DFT results

Task: estimate the HSE06 hybrid DFT result for AsNi2GaO6 (No. 146) (with the lattice vectors of SbNi2GaO6).
Answer: calculated minimum vertical band gap 2.610 eV and largest atomic spin magnetic moment 1.745 Bohr magnetons

Q: What does AM05 give for CdHfF6 (No. 123) (P4/mmm ordered phase, 67% dissimilar pairs) (remark: doubtful: it includes the strain energy of another functional's geometry)?
A: The energy relative to the ordered Fm-3m structure is 54.17 meV atom⁻¹.

Q: What does HSE06 hybrid DFT give for Y6As2SbBi3 (No. 12) (external pressure of 4 GPa)?
A: The electronic DOS in a window of about ±0.4 eV centered on the Fermi energy is 0.106 states/eV per atom.

Q: What does HSE06 hybrid DFT give for Cu3VSe2Te2 (No. 35) (Cmm2 atomic arrangement)?
A: The calculated energy gap is 1.37 eV.